Simulation summary

manganese arsenide MnAs in P4/nmm, no. 129 / DFT (r2SCAN) / E_form: -0.2 eV atom⁻¹; vs measured: MnAs (P63/mmc): formation enthalpy -14 kcal/mol (298 K)
Cs3Hf12N16 in R-3m / r2SCAN+rVV10 / E_form: -1.7 eV atom⁻¹
Mn-Co compound Mn7Co in Im-3m, no. 229 / DFT (r2SCAN) / E_form: 0.0 eV atom⁻¹
Ti-Cu-Hg compound Ti2CuHg in P4mm, no. 99 / DFT (r2SCAN) / E_form: -0.1 eV atom⁻¹
NaLi10Ca4NbSi4S20 in I222 / r2SCAN+rVV10 / E_form: -1.5 eV atom⁻¹
SnPb4Cu2Ni4Zr4Mg in I-4, no. 82 / r2SCAN+rVV10 / E_form: -0.3 eV atom⁻¹
potassium tungsten sulfide K2W7S16 in Pc, no. 7 / r2SCAN+rVV10 / E_form: -0.9 eV atom⁻¹
cobalt iridium silicide Co3IrSi8 in Pm-3m, no. 221 / DFT (r2SCAN) / E_form: -0.4 eV atom⁻¹
zinc vanadium oxide ZnV3O6 in R3, no. 146 / DFT (r2SCAN) / E_form: -2.4 eV atom⁻¹
CoNiPt4 in P3m1 / DFT (r2SCAN) / E_form: -0.1 eV atom⁻¹
Al10Zn2HgCa3Te20 in P1, no. 1 / DFT (r2SCAN) / E_form: -0.7 eV atom⁻¹
Tl3Ga3TeO14As2 in P321, no. 150 / hybrid DFT (HSE06) / E_form: -1.4 eV atom⁻¹
TiSi2-type TiGe2 / r2SCAN+rVV10 / E_form: -0.4 eV atom⁻¹
AgCu3Ti4O12 in Im-3 / DFT (r2SCAN) / E_form: -2.2 eV atom⁻¹
scandium hafnium tantalum oxide ScHf4TaO12 in P2_1, no. 4 / hybrid DFT (HSE06) / E_form: -3.5 eV atom⁻¹
Cs2KNa4SbTe2 in I4/mmm / HSE06+D3 / E_form: -1.0 eV atom⁻¹